formula	symmetry	case	functional	vibrational wavenumber in the harmonic approximation using a cell with 64 sites and a single k point [cm-1]
diamond cubic Si	Fd-3m, No. 227	N–Te complex (N_Si–Te_Si), charge +1, C3v symmetry, local vibrational mode: the only one, 2-fold degenerate	PBEsol at r2SCAN's lattice	684